DFT results

| Compound | Symmetry | Method | Result |
|---|---|---|---|
| Ag3CrO4Br | P4/nmm | PET-MAD-S 1.6 (machine-learned potential) | second-order elastic constant C44 6.02 GPa; Γ-point frequency of the computational cell's topmost phonon branch 838.3 cm-1; Poisson's ratio (Voigt–Reuss–Hill average) 0.425; longitudinal sound speed in the polycrystalline material 3.488 km/s; shear sound speed (polycrystalline) 1.261 km/s; Debye temperature from elastic constants 167.6 K |
| Ag2Au3Bi | R32 | PET-OMat-S (machine-learned potential) | second-order elastic constant C44 31.30 GPa; Γ-point frequency of the computational cell's topmost phonon branch 132.6 cm-1; alloy formation enthalpy from the R32 parent compounds Au5Bi and Ag5Bi -25.21 meV/atom |